## zircon (ZrSiO4), phosphorus interstitial, with the pure elements as reservoirs
hybrid DFT (HSE06) results
remark: a lower state may be missing; the guest may have taken a host atom's site; an unsure finite-size correction; not checked against measurements
formation energy with Fermi level at valence band top (charge +5): -10.42 eV

## luzonite AlAs4Ga3, erbium substitutional on aluminum, an ordered alloy, in the growth that favours it most, with chemical potentials relative to the elements of -2.62 eV for Er and -0.34 eV for Al
r²SCAN with HSE06 band edges results
remark: the guest's 4f shell is frozen; not checked against measurements
formation energy with Fermi level at valence band top (charge 0): 2.22 eV
formation energy with Fermi level in mid gap: 2.22 eV

## stibnite antimony trisulfide, copper interstitial, in the growth that favours it most, with chemical potentials relative to the elements of -0.26 eV for Cu
r²SCAN+rVV10 with HSE06 band edges results
remark: a lower state may be missing; not checked against measurements
formation energy with Fermi level at valence band top (charge +3): -0.76 eV
formation energy with Fermi level at valence band top (charge +2): -0.51 eV
formation energy with Fermi level at valence band top (charge +1): -0.56 eV
formation energy with Fermi level at valence band top (charge 0): 1.21 eV
formation energy with Fermi level at valence band top (charge -1): 2.23 eV
formation energy with Fermi level at valence band top (charge -2): 4.14 eV

## magnesium zinc selenide (MgZn7Se8) (F-43m), arsenic substitutional on zinc, an ordered alloy, on the 4b site with 4 Se neighbours at a mean 2.47 Å, in the growth that favours it most, with chemical potentials relative to the elements of 0 eV for As and -1.47 eV for Zn
r²SCAN with HSE06 band edges results
remark: not checked against measurements
formation energy with Fermi level at valence band top (charge +2): 0.06 eV
formation energy with Fermi level at valence band top (charge +1): 0.19 eV
formation energy with Fermi level at valence band top (charge 0): 1.93 eV
formation energy with Fermi level at valence band top (charge -1): 4.07 eV
formation energy with Fermi level in mid gap: 1.44 eV